GGA-PBEsol run on D1a WNi₄ (remark: not checked against measurements) finished: squared Drude plasma energy (along a) = 8.39 eV², squared Drude plasma energy (along c) = 15.0 eV²
GGA-PBEsol run on CaNiIn₄ (space group Cmcm, orthorhombic) (remark: not checked against measurements) finished: squared Drude plasma energy (along a) = 35.0 eV², squared Drude plasma energy (along b) = 17.9 eV², squared Drude plasma energy (along c) = 24.3 eV²